DFT results

Calculations on monoclinic NiPtFe2 in P2/m (+0.75% biaxial strain in the (001) plane) with PBE yield a maximum distance from Fe to its first-shell neighbors of 2.683 angstrom and a lattice strain perpendicular to the (001) planes of -0.456 %.

With PBEsol, we obtain for orthorhombic FeNi in Pmmn (+1% biaxial strain in the (001) plane) a maximum distance from Fe to its first-shell neighbors of 2.554 angstrom and a lattice strain perpendicular to the (001) planes of -0.825 %.